PBEsol (partly with r²SCAN force constants) + T-matrix and Boltzmann transport predicts that an Au_C center in 4H-SiC (P63mc) (4H, hex. C site, net charge +1, 1E+20 defects/cc, excl. free-carrier scattering) (remark: the same calculation in r2SCAN missed its lab check on dopants that give free carriers; the defect's scattering is probably a little low; from a small supercell, whose images affect the defect strongly) has an average rate of phonon scattering by defects at 2 THz from bond-stiffness changes alone of 15 ns⁻¹, an average rate of phonon scattering by defects at 3 THz from bond-stiffness changes alone of 830 ns⁻¹, an average rate of phonon scattering by defects at 4 THz from bond-stiffness changes alone of 120 ns⁻¹, an average rate of phonon scattering by defects at 6 THz from bond-stiffness changes alone of 160 ns⁻¹, an average rate of phonon scattering by defects at 8 THz from bond-stiffness changes alone of 170 ns⁻¹ and an average rate of phonon scattering by defects at 12 THz from bond-stiffness changes alone of 130 ns⁻¹.